{"compound": "PtZn2O4", "space_group": "Imma", "method": "HSE06's gap, shifted by Allen-Heine-Cardona theory (r2SCAN) and a learned potential's expansion (of a structure that only it relaxed)", "Eg (300 K, r2SCAN phonons) [eV]": 2.07}
{"compound": "zinc-blende GeSi", "method": "HSE06's gap, shifted by Allen-Heine-Cardona theory (r2SCAN) and a learned potential's expansion (of a structure that only it relaxed)", "Eg (300 K, r2SCAN phonons) [eV]": 0.99}